Crystal & Space group & System & Method & Remark & Result \\
\hline
Si3C2Ge & Imm2 & - & PBE+D3(BJ) & - & DOS within ~0.4 eV of E$_F$ 0.127 states/eV per atom \\
ordered Mg$_{0.5}$Zn$_{0.5}$S$_{0.75}$Se$_{0.25}$ & Pmm2 & - & DFT-PBEsol & doubtful & hole conductivity effective mass (directional harmonic mean) 0.778 m₀ \\
pyrite-type platinum diphosphide & - & - & DFT-HSE06 & - & computed electronic band gap 1.81 eV \\
BiSbS$_2$Te & - & two-dimensional (2D) nanosheet & DFT-PBEsol & - & lattice parameter a 4.050 angstrom; mean distance to the closest neighbouring atom 2.789 angstrom; thickness t measured between outermost atomic centres 6.970 angstrom; mean interatomic distance between sulfur and its 3 nearest neighbouring atoms 2.708 angstrom \\
ordered InTe$_{0.25}$Se$_{0.5}$S$_{0.25}$ & Pm & two-dimensional (2D) nanosheet, 2 layers & PBE+D3(BJ) & - & mean distance to the closest neighbouring atom 2.643 angstrom; thickness t measured between outermost atomic centres 14.12 angstrom; average spacing between adjacent layers 8.476 angstrom \\
hexagonal-diamond germanium & P6$_3$/mmc & (10$\bar{1}$1) facet, 7.7 Å film, hydrogen-capped & DFT-HSE06 & - & E$_{vac}$ − E$_{CBM}$ 3.21 eV \\
Hf$_3$Se$_4$STe & - & two-dimensional (2D) nanosheet & DFT (LDA) & doubtful & ionization energy 5.51 eV \\
γ-trigermanium tetranitride & - & O dopant on a N site, 1 in 16 & DFT-PBEsol & - & lattice parameter a 8.268 angstrom; mean dopant–neighbour distance over the 4 closest atoms 2.066 angstrom; volume change per atom 1.287 % \\